Q: What does r2SCAN+rVV10//rev-vdW-DF2 give for the reaction Rh(hfac)(CO)2* → Rh(CO)2* + hfac* on Rh(111) precovered with 2.5 I per nm² (1.57 nm² cell, hfac: hexafluoroacetylacetonate) (remark: the same calculation in rev-vdW-DF2 missed its lab check on clean surfaces' barriers; a ligand is bound by another atom than usual; the barrier may be too high, as the path starts above the reactants' lowest state; the slab's lower magnetic state isn't used)?
A: The reverse activation barrier from the separately adsorbed products is 1.26 eV.

Task: estimate the PBEsol on r2SCAN+rVV10 geometries result for free-standing Al₂O₃(2̄01) (θ parent phase, C2/m, thickness of 6 cation layers) (indices based on a 11.8 × 2.9 × 5.6 Å unit cell, 2×1 supercell, coverage of 4 H₂O per 41 Å² on each side) (remark: not checked against measurements).
Answer: energy relative to the bulk α (corundum, R-3c) phase and free H2O at 0 K -98.9 meV per cation and energy of the crystal that it was cut from relative to the bulk α (corundum, R-3c) phase 94.7 meV per cation

Q: What does r²SCAN give for a free-standing 0.94 nm diameter [100] nanowire of RhSi in Pnma (28 atoms per repeat, as Rh14Si14, 300 K, current along the wire) (remark: not checked against measurements; partly reconstructed from the ideal cut; very sensitive to the Fermi level)?
A: The ballistic conductance (Fermi level shifted by -0.2 eV) is 2.17 G₀, the ballistic conductance (Fermi level shifted by -0.1 eV) is 1.11 G₀, the ballistic conductance (Fermi level shifted by +0.1 eV) is 3.15 G₀ and the ballistic conductance (Fermi level shifted by +0.2 eV) is 1.81 G₀.

Task: estimate the ωB97M-V/SMD//B3LYP-D4 result for the combined attack of HF and H₃O⁺ on an In(NH₂)₂(NH₃)-NHIn(NH₂)₂(NH₃) cluster representing InN with In–N bond rupture in aqueous medium (extra explicit H2O: 3, etchant: 1 mol/L, preassociated, pathway: metal binds incoming ligand first) (remark: this method missed its lab check; the metal has fewer neighbors than in many solids, so may react far more easily than its film; the metal may hold too few waters; ωB97M-V's barriers on metals are below measured ones; forms with a further bridge, which can be much lower, were left out).
Answer: gas-phase electronic part of the Gibbs energy barrier at 25 °C 107.8 kJ/mol, continuum solvation part of the Gibbs energy barrier at 25 °C -22.9 kJ/mol, zero-point part of the Gibbs energy barrier at 25 °C -3.6 kJ/mol, thermal enthalpy part of the Gibbs energy barrier at 25 °C -2.7 kJ/mol and entropic (-TΔS) part of the Gibbs energy barrier at 25 °C 7.0 kJ/mol

Q: What does r²SCAN give for the point defect S_Ge in Ge-I (charge-state-specific ground-state geometry)?
A: The relaxation volume (charge 0) is 3.5 Å³, the slope of the formation energy with tensile biaxial strain in the (001) plane (charge 0) is -21 meV/%, the slope of the formation energy with tensile strain under uniaxial stress along [110] (charge 0, minimum over orientations) is -52 meV/% and the slope of the formation energy with tensile strain under uniaxial stress along [110] (charge 0, maximum over orientations) is 32 meV/%.

Task: estimate the GGA-PBEsol result for the band of the Mo-Cl stretch of Cl bonded to Mo (mixed with the In-O stretch of OH bonded to Ga and In; one mode per cell) at the reacting site before the step O-MoO2Cl* + H2O → O-MoO2(OH)* + HCl (earlier: MoO2Cl2 binds at O-H and loses Cl as HCl) on a-InGaZnO₄ with 6.9 surface OH sites per nm² (supercell cross-section 1.2 nm²) (remark: one small patch, and a learned potential made the glass).
Answer: mean length of the stretching bonds 2.316 Å

Q: What does PBEsol on rescaled r2SCAN geometries (VASP) give for O on P's site at the intrinsic stacking fault on (111) in AlP in F-43m (charge +1) (remark: not checked against measurements; uncertain by about 0.005 eV from the potential step across the fault)?
A: The segregation energy (on the site nearest the fault plane, negative if bound, from the side of the polar fault on which the guest's energy is lower) is 0.011 eV and the segregation energy (on the lowest site near the fault, negative if bound, from the side of the polar fault on which the guest's energy is lower) is -0.032 eV.

Q: What does detailed balance with unit sticking on rev-vdW-DF2 give for CH3N(CH3)CH2CHCH2 adsorbed on Al/Cu-terminated θ-CuAl2(101) (remark: this method missed its lab check on binding energies)?
A: The log10 of the desorption rate constant in s⁻¹ (200 °C) is 3.9, the log10 of the desorption rate constant in s⁻¹ (300 °C) is 6.5 and the log10 of the desorption rate constant in s⁻¹ (400 °C) is 8.3.

Q: What does r²SCAN give for Si_Al-Te_As in zinc-blende AlAs in F4̄3m, cubic (charge 0, C3v symmetry, local vibrational mode: the highest of 3, 2-fold degenerate, in a phonon gap) (remark: its lab check passed, but had no case like this)?
A: The isotope shift of the harmonic wavenumber (³⁰Si in place of ²⁸Si at the defect's Si) is -3.1 cm-1.

Task: estimate the LAK on r2SCAN geometries result for an O atom (bonded to 4 In; 2.71 Å from the defect) at interstitial H (charge -1; as H on metal; nearest metals Zn at 1.7 Å, In at 1.9 Å, In at 2.7 Å, In at 3.3 Å and Ga at 3.3 Å) in amorphous mixed oxide of indium, gallium and zinc in the atomic proportions 5:1:3 (remark: such values missed their lab check; a learned potential made the glass; usually not the lowest form at this charge).
Answer: quadrupole coupling C_Q of ¹⁷O 3.56 MHz

Task: estimate the HSE06 on r2SCAN geometries result for an In atom (bonded to 5 O; 2.68 Å from the defect) (the higher in coupling of 2 such) at interstitial H (charge -1; as a hydroxyl; nearest metals Zn at 2.5 Å, Zn at 2.6 Å, Zn at 2.6 Å, In at 2.7 Å and In at 2.7 Å) in amorphous InZnO_x (In/Zn = 1/2) (remark: such values missed their lab check, which had only other elements; a learned potential made the glass; it may ionize in a larger cell; metals trap two of the electrons, and in HSE06 such forms are almost never as stable as charge +1; includes a lasting rearrangement of the glass).
Answer: quadrupole coupling C_Q of ¹¹⁵In 496 MHz

Q: What does HSE06 on r2SCAN+rVV10 geometries give for a monolayer of AlGaSe₃ adopting the α-In₂Se₃ structure, layer sequence Se–Ga–Se–Al–Se from top to bottom (reversed form, fourfold metal above, in the cell of the polar form with fourfold metal below) (remark: not checked against measurements)?
A: The valence band maximum relative to the vacuum above (at 0.24 of the way from Γ to M) is -5.338 eV and the conduction band minimum relative to the vacuum above (at Γ) is -3.308 eV.